{"formula": "Bi2AgLa", "sg": "P4/nmm, no. 129", "xc": "anisotropic Eliashberg theory in PBEsol", "superconducting transition temperature from anisotropic Eliashberg theory [K]": 0.2}
{"formula": "Mo5Re3", "sg": "Im-3m", "xc": "anisotropic Eliashberg theory in PBEsol", "superconducting transition temperature from anisotropic Eliashberg theory [K]": 15.7}
{"formula": "Be2NaP2", "sg": "P-3m1, no. 164", "xc": "anisotropic Eliashberg theory in PBEsol", "superconducting transition temperature from anisotropic Eliashberg theory [K]": 3.2}
{"formula": "In2PdTe3", "sg": "R-3m, no. 166", "xc": "anisotropic Eliashberg theory in PBEsol", "superconducting transition temperature from anisotropic Eliashberg theory [K]": 2.3}